Computed values

dried amorphous SiO2, with strained, exposed Si and 1.4 free OH per nm², O atom (in C5HF6O2; bonded to C, and to Si of the surface) of reacted hexafluoroacetylacetone (enol) (split into C5HF6O2 (on Si) and H (on O)), coverage 0.69 per nm²
functional: r2SCAN on r2SCAN+rVV10 geometries
remark: one small patch, and a learned potential made the glass; the surface is metastable, as it has a lower form; other products may be lower
Bader atomic charge q(O) in the electronic ground state: -1.38 e
atoms-in-molecules (AIM) charge on O with the core vacancy present and its charge counted: -0.79 e
adsorbate Bader electron gain in the core-hole state (overstates charge transfer): 0.13